First-principles data

At the r2SCAN ΔSCF on r2SCAN+rVV10 geometries level, a Cl atom (bonded to Si of the surface; one of 2 alike) of reacted TaCl5 (split into Cl3Ta (on Ni and Si) and 2 × Cl (on Si)) on bare NiSi (010) substrate (Pnma axes, b < a, c) (adsorbed at a surface density of 0.89 × 10¹⁴ per cm²) (remark: not checked against measurements; the thin slab distorts; the surface is metastable, as it has a lower form; other products may be lower) shows a ΔEB(Cl 2p3/2) + Φ(adsorbate-free surface), relative to the average over 5 Cl bonded to Ta in gaseous TaCl5 of -2.63 eV, an initial-state part of the Cl 2p3/2 shift (relative to Cl bonded to Ta in gaseous TaCl5, a mean over 5 such atoms, after adding the adsorbate-free surface's work function) of -0.64 eV and a final-state (screening) part of the Cl 2p3/2 shift (relative to Cl bonded to Ta in gaseous TaCl5, a mean over 5 such atoms, after adding the adsorbate-free surface's work function) of -1.99 eV.
At the PBEsol ΔSCF on r2SCAN+rVV10 geometries level, a Cl atom (bonded to Al of the surface; one of 2 alike) of the adsorbed product of the step SiH2Cl* → SiH2* + Cl* (earlier: SiH2Cl2 dissociates at its bond to Cl) on clean Al(111) surface (adsorbed at a surface density of 0.91 × 10¹⁴ per cm²) (remark: not checked against measurements; the product may have lower forms) shows a Cl 2p3/2 binding energy shift relative to Cl bonded to Si in gas-phase SiH2Cl2 (work function of the adsorbate-free surface added) of -4.19 eV.